Calculated properties

When a C atom (in C11H10Co2O5; bonded to H, C and 2 Co) of the adsorbed product of the step CCTBA → CO* + C11H10Co2O5* (CCTBA dissociates at its Co-C bond) on clean α-Al$_2$O$_3$(0001) slab (coverage 0.73 per nm²) is calculated with HSE06 ΔSCF on r2SCAN+rVV10 geometries (remark: not checked against measurements; the product may have lower forms), the core-level C 1s binding-energy shift (relative to C bonded to H, C and 2 Co in gaseous CCTBA) is -1.04 eV.
When the V$_\text{O}$–Ga$_\text{Hf}$ complex in ZrHfO$_4$ (Pc) (on the O site with 2 Hf + 1 Zr neighbours at a mean 2.11 Å, net spin 1 μB at charge -2 and 0 μB at charge -3) is calculated with HISS + one-dimensional multiphonon theory with HSE06 coupling (remark: it has rearranged away from the named sites; such values missed their lab check badly, and real capture can be far faster), the σ$_n$(T = 300 K) for direct multiphonon capture of an electron at a defect of charge -2 is 1.5e-19 cm².
When the reaction Zn* + 2 F* + 2 Hacac(g) → Zn vacancy + Zn(acac)2(g) + 2 HF(g) at a top Zn atom (originally bonded to 5 F) on ZnF$_2$(101) facet (1.32 nm² cell) is calculated with ωB97M-V//r2SCAN+rVV10 (remark: r2SCAN+rVV10 missed its lab check on which materials etch), the overall reaction energy per atom removed is 2.44 eV.
When a surface Hf atom (bonded to 6 O, and to O of the adsorbate; 1.6 Å below the adsorbate-free surface's top heavy atom) beside the adsorbed product of the step O-H* + VOCl3 → O-VOCl2* + HCl on hydroxyl-covered monoclinic HfO$_2$($\bar{1}$11) with OH densities of 2.3 nm⁻² (terminal) and 2.3 nm⁻² (bridging) (coverage 0.76 per nm²) is calculated with PBEsol ΔSCF on r2SCAN+rVV10 geometries (remark: its lab check passed, but had no case like this; its calibration, in a metal, may not carry over; the product may have lower forms; less sure for a transition metal in a compound), the Hf 4f7/2 binding energy (referenced to the vacuum level of the adsorbate-free surface, calibrated to one measured line) is 21.08 eV.
We ran HSE06 ΔSCF on an O atom (bonded to 1 Si at 1.65 Å, 1 Zr at 2.07 Å and 1 Hf at 2.47 Å; 3.6 Å from the defect's centre; at the interface) at an O vacancy with added 2 H (charge +2; 0.7 Å into the amorphous SiO2 from the interface) in a stack of o-Hf$_{0.5}$Zr$_{0.5}$O$_2$(100) on a-SiO$_2$ (remark: atoms' shifts narrowly missed their lab check; one small model of the interface; the alloy is an ordered stand-in; includes a wider rearrangement of the stack) and found that its O 1s CLS vs. the same atom with the defect absent is 0.69 eV.
When polar orthorhombic (Pca21) HfO$_2$ with Al on 3.12% of the cation sites and V on 3.12% of the cation sites (stress-free, one quasi-random Hf30AlVO64 cell, uniform polarization reversal with oxygen crossing the cation planes, through Pbcm) is calculated with HSE06 on r2SCAN+rVV10 geometries (remark: not checked against measurements), the ΔE$_{sw}$ (switching barrier) is 189.0 meV per formula unit.
When the reaction Si3H8* → SiH3SiH2* + SiH3* on Si-terminated IrSi(011) (axes b < a < c) precovered with 8.9 Cl per nm² (1.57 nm² cell) is calculated with RPBE//rev-vdW-DF2 (remark: not checked against measurements), the reaction energy with each species adsorbed separately is -0.47 eV.
When atomic boron adsorbed on molybdenum (110) with boron preadsorbed at 24.0 atoms/nm² (1.75 nm² cell) is calculated with r2SCAN+rVV10//rev-vdW-DF2 (remark: the same calculation in rev-vdW-DF2 missed its lab check on clean surfaces; the search may have missed a lower arrangement of the layer; the clean surface's cell may differ in width), the ΔE$_{ads}$ relative to the clean surface (positive = weaker adsorption) is -1.09 eV.
We ran ωB97M-V//r2SCAN+rVV10 on the reaction Y* + Al(C2H5)3(g) → [1 Al in Y's place]* + Y(C2H5)3(g) at a top Y atom (originally bonded to 5 O) on clean (111) surface of bixbyite Y$_2$O$_3$ (1.94 nm² cell) (remark: not checked against measurements) and found that its conversion-step reaction energy (negative = exothermic) is 3.27 eV.
When an O atom (bonded to 3 Ga at 1.84 to 1.96 Å) in amorphous Ga-Zn-O with Ga:Zn = 2:1 (defect-free, quenched sample 8) is calculated with LAK on r2SCAN geometries (remark: such values missed their lab check; a learned potential made the glass), the C_Q(¹⁷O) is 4.37 MHz.
We ran HSE06 on r2SCAN geometries on an In atom (bonded to 6 O; 3.64 Å from the defect) (the lower in coupling of 2 such) at an O vacancy (charge 0; the missing O was bonded to 3 In; nearest metals In at 1.6 Å, In at 1.9 Å, In at 2.1 Å, In at 3.6 Å and In at 3.6 Å) in amorphous In-Zn-O with In:Zn = 5:1 (remark: such values missed their lab check, which had only other elements; a learned potential made the glass) and found that its quadrupole coupling constant C_Q of ¹¹⁵In is 134 MHz.
We ran r2SCAN+rVV10 on CH$_4$ on fluorine-treated MgO(111), bridging F density 13.1 nm⁻² (coverage 1.09 per nm², intact) and found that its minimum non-bonding separation of adsorbate H from surface Mg is 3.40 Å and its maximum adsorption-induced C–H bond length change is 0.001 Å.
When gaseous AlClI (name: chloroiodoaluminium) is calculated with binary-encounter-Bethe (BEB) theory on G0W0 levels//ωB97X-D3(BJ) (remark: this method missed its lab check), the maximum total electron ionization cross section σ$_{max}$ is 12.2 Å².
When an O atom (bonded to 4 In; 2.77 Å from the defect) at an O vacancy holding one H (charge +1; as H on metal; the missing O was bonded to 3 In and 1 Ga; nearest metals In at 2.0 Å, In at 2.1 Å, Ga at 2.1 Å, In at 2.7 Å and Ga at 3.7 Å) in amorphous In-Ga-O with In:Ga = 3:1 is calculated with r2SCAN (remark: such values missed their lab check; a learned potential made the glass), the C_Q(¹⁷O) is -2.74 MHz and the quadrupolar asymmetry parameter η$_Q$ is 0.37.
When the Te$_\text{Si}$–Ge$_\text{Si}$ complex in Si (net spin 0 μB at charge +2 and 1 μB at charge +1) is calculated with DD-r2SCAN (remark: such values missed their lab check), the emission FWHM at 0 K for electron capture in charge state +2 is 0.07 eV and the photoluminescence linewidth at 0 K for recombination of a valence-band hole with the defect in charge state +1 is 0.08 eV.
We ran r2SCAN+rVV10 on rev-vdW-DF2 geometries on an ordered monolayer of the phosphonic acid C8H19O3P (R-PO(OH)2 → RPO3H* + H*, R = octyl, H* on a surface anion) on bare tetragonal SrTiO3(001), TiO2-ended (4.95 molecules per nm², 3 per cell) (remark: not checked against measurements; a proton has passed between the heads, so the equation gives their average form) and found that its average reaction energy per adsorbate (uncoated surface and gas as reference, negative = favourable) is -3.33 eV.
We ran HSE06 on the Ru$_\text{Zr}$ defect in monoclinic ZrO$_2$ (remark: less sure for a partly filled d or f shell; a charge may not be stable; the host's gap may be too narrow) and found that its (2-/4-) charge transition level below the CBM is 0.26 eV.
We ran HSE06 on the H$_\text{i}$–Sc$_\text{Ga}$ complex in GaN (in its lowest form at each charge) (remark: not checked against measurements) and found that its E$_f$(strained) − E$_f$(unstrained) for q = -1 at E$_F$ = E$_{VBM}$, hydrostatic ΔV/V$_0$ = -1.5% is 171 meV, its E$_f$(strained) − E$_f$(unstrained) for q = -1 at E$_F$ = E$_{VBM}$, hydrostatic ΔV/V$_0$ = +1.5% is -168 meV, its change in defect formation energy at -2% biaxial strain in the (001) plane for charge state -1, with the Fermi level at the VBM is 248 meV, its change in defect formation energy at +2% biaxial strain in the (001) plane for charge state -1, with the Fermi level at the VBM is -421 meV, its formation energy at -1% strain under [100] uniaxial stress relative to the unstrained crystal, charge state -1, energetically most favourable orientation, Fermi level at the valence band maximum is 2 meV and its formation energy at +1% strain under [100] uniaxial stress relative to the unstrained crystal, charge state -1, energetically most favourable orientation, Fermi level at the valence band maximum is -87 meV.
We ran r2SCAN+rVV10 on the reaction Al-N + NH3 → Al-NH2 + H-N of one molecule with one Al-N bond in amorphous Al3O3N (at one 1.88 Å bond picked for a low transition state and for a low product, with the attacked Al bonded to 4 O and 1 N, and the leaving N to 4 Al at angles of 89°, 109° and 110° to the bond, with the molecule beside it, before it reacts) (remark: a learned potential made the glass; other bonds change too) and found that its interatomic distance from the attacked Al center to the leaving-group N is 1.89 Å, its interatomic distance from the attacked Al center to the N of the reacting molecule is 2.85 Å, its separation of the migrating hydrogen from the molecule-derived nitrogen is 1.03 Å and its distance between the leaving N and the transferred H is 3.26 Å.
When Si$_2$H$_6$* → SiH$_3$SiH$_2$* + H* on Ir(211) precovered with 12.8 F/nm² (1.09 nm² cell) is calculated with harmonic transition-state theory on r2SCAN+rVV10//rev-vdW-DF2 (remark: the same calculation in rev-vdW-DF2 missed its lab check on clean surfaces' barriers; the layer rearranges into a higher form than its reference, and a lower one may exist; a pose with a barely broken bond is lower; an adsorbed state may be short-lived; it may split as it lands; the barrier may be too low, as DFT didn't follow the whole path; an earlier saddle may be higher), the 200 °C forward rate constant, log10(k/s⁻¹) is 11.6, the 300 °C forward rate constant, log10(k/s⁻¹) is 11.9 and the 400 °C forward rate constant, log10(k/s⁻¹) is 12.1.
When Re diffusion by exchange with a vacancy in MoSi$_2$ (I4/mmm) (on Mo's site, paired with a vacancy of Mo) is calculated with PBEsol on r2SCAN geometries (remark: not checked against measurements; a structure wasn't relaxed in its final electronic state; an upper bound; activation energies built on it missed their lab check), the migration energy in the (001) plane is 6.41 eV, the upper bound on the 3D migration barrier is 9.10 eV and the highest saddle-point energy for solute jumps, relative to the most stable solute–vacancy pair is 6.41 eV.
When Pca2₁ Hf$_{0.5}$Zr$_{0.5}$O$_2$ with 12.5% Ho on cation sites, compensated by vacancies on 3.12% of O sites (stress-free, one quasi-random Hf14Zr14Ho4O62 cell, single domain, axis 1 the long one and 3 along the polarization as counted from fluorite) is calculated with r2SCAN (remark: not checked against measurements), the C44 is 74 GPa, the C55 is 58 GPa and the C66 is 97 GPa.
When the recoil ejection of Ga(OH) from the surface of GaAs(110) with a single OH on each outermost Ga and a single H on each outermost As (kick along the outward normal to the group Ga(OH) as a whole, which has 3 Ga-As bonds to the surface and whose Ga lies 1.94 Å below the highest atom, 1.35 nm² cell at 0 K, one trajectory after a recoil of 6.641 eV) is calculated with r2SCAN molecular dynamics (remark: may be off, as the trajectory didn't conserve energy well), the restoring force on the Ga(OH) group at t = 167.8 fs is 0.38 eV/Å and the restoring force on the Ga(OH) group at t = 232.3 fs is 0.01 eV/Å.
We ran RPBE//rev-vdW-DF2 on CH$_3$CHI on Cl-precovered Rh(111) (6.0 Cl/nm²) (1.01 nm² cell) (remark: the same calculation in rev-vdW-DF2 missed its lab check on clean surfaces) and found that its ΔE$_f$ (vs. CH$_4$(g), HI(g), H$_2$(g)) is 2.51 eV.
When S on Sb's site in Al2SbAs (P-4m2) (an ordered alloy) is calculated with DD-RSH-CAM (remark: this method missed its lab check), the max. stable charge state q is 1 e and the q$_{min}$ (lowest stable charge state) is 0.00 e.
When a Ga atom (neighbours O at 1.80, 1.81, 2.03 and 2.03 Å; nearest metal Ga at 2.76 Å; 2.16 Å from the defect) at an O vacancy (charge +2; the missing O was bonded to 3 Ga; nearest metals Ga at 2.2 Å, Ga at 2.3 Å, Ga at 2.3 Å, Ga at 3.4 Å and In at 3.4 Å) in amorphous In-Ga-O with In:Ga = 1:5 is calculated with HSE06 on r2SCAN geometries (remark: such values missed their lab check; a learned potential made the glass), the ⁷¹Ga quadrupolar coupling constant C_Q is -47.2 MHz and the quadrupolar asymmetry parameter η$_Q$ is 0.54.
We ran r2SCAN on an In atom (neighbours O at 2.06, 2.07, 2.13, 2.25, 2.28 and 2.31 Å; nearest metal Ga at 3.01 Å; 6.8 Å from the defect) at an O vacancy holding one H (charge 0; as H on metal; the missing O was bonded to 3 In; nearest metals In at 2.2 Å, In at 2.3 Å, In at 2.4 Å, Zn at 3.2 Å and In at 3.7 Å) in amorphous InGaZnO$_4$ with a low mass density of 4.75 g cm⁻³ (remark: not checked against measurements; a learned potential made the glass; it may ionize in a larger cell; this method's Ga and In couplings were 30 to 70% too small in two measured radicals; the isotropic part lacks core polarization; this form is never the stable one in HSE06) and found that its isotropic hyperfine parameter a for In-115 is 110 MHz, its ¹¹⁵In hyperfine coupling tensor principal component (smallest in magnitude) is 109 MHz, its second-strongest principal hyperfine coupling to the indium-115 nucleus is 109 MHz and its largest-magnitude principal value of the ¹¹⁵In hyperfine tensor is 112 MHz.
We ran r2SCAN+rVV10 on rescaled r2SCAN geometries on the Br–vacancy complex in W (Pm$\bar{3}$n) (the lowest of the inequivalent W sites, Br next to 10 W) (remark: not checked against measurements) and found that its binding energy E$_b$ between the vacancy and the Br interstitial (zero-point vibrations omitted, positive if binding is favourable) is 8.05 eV and its E$_b$(Br–vacancy) for interstitial Br (positive = bound, incl. r²SCAN ZPE) is 8.07 eV.
When Cr migration by the interstitial mechanism in Hf (P63/mmc) is calculated with PBEsol on r2SCAN geometries (remark: not checked against measurements), the solution energy at the highest saddle point, relative to bulk Cr is 2.73 eV.
We ran rev-vdW-DF2 on the band of the O-H stretch of weakly hydrogen-bonded OH bonded to Si (the lower in wavenumber of 2 such; one mode per cell) at the reacting site before the step O-H* + Hf(MeCp)2Me(OMe) → O-Hf(MeCp)2Me* + MeOH on Q³ α-cristobalite SiO$_2$(101) surface (4.9 SiOH nm⁻²) (1.6 nm² cell) (remark: not checked against measurements) and found that its absolute IR intensity A per cell (E-field perpendicular to the surface) is 15 km/mol.
When thermal ALD of nickel on Ni(111) from (η3-allyl)(η5-cyclopentadienyl)nickel, then CH$_3$CH(CH$_3$)OH (doses: 10 Pa for 2 s then 100 Pa for 10 s, with 5 s purges) is calculated with a mean-field microkinetic model on RPBE//rev-vdW-DF2 (worse than guessing on published processes) (remark: this model missed its lab check; the model has no sink for the precursor's carbon, so any that stays limits growth; no growth of Ni; that may be false, as this functional puts deposition too far uphill), the net per-cycle Ni growth at 100 °C is 0.00 atoms/nm², the net per-cycle Ni growth at 200 °C is 0.00 atoms/nm², the net per-cycle Ni growth at 300 °C is 0.00 atoms/nm² and the net per-cycle Ni growth at 400 °C is 0.00 atoms/nm².
When gaseous TaCl3(OiPr)2 (name: trichlorodiisopropoxotantalum) is calculated with binary-encounter-Bethe (BEB) theory on Hartree-Fock orbitals with an ωB97M-V threshold (remark: not checked against measurements), the k$_{ion}$ (Maxwellian electrons, k$_{BT}$ = 2 eV) is 3.6e-16 m³/s, the k$_{ion}$ (Maxwellian electrons, k$_{BT}$ = 3 eV) is 3.9e-15 m³/s, the k$_{ion}$ (Maxwellian electrons, k$_{BT}$ = 5 eV) is 3.1e-14 m³/s and the k$_{ion}$ (Maxwellian electrons, k$_{BT}$ = 10 eV) is 1.9e-13 m³/s.